[vdW-DF2] Ga₂NiRuCa(100) slab (I4̄m2), film thickness 8.3 Å (remark: doubtful: it includes the strain energy of another functional's geometry): surface energy per unit area = 1.11 J m-2
[r2SCAN+SOC] Au₂Nb(101̄0) slab (P6/mmm), film thickness 12.0 Å (remark: doubtful: it includes the strain energy of another functional's geometry): surface energy per unit area = 2.14 J m-2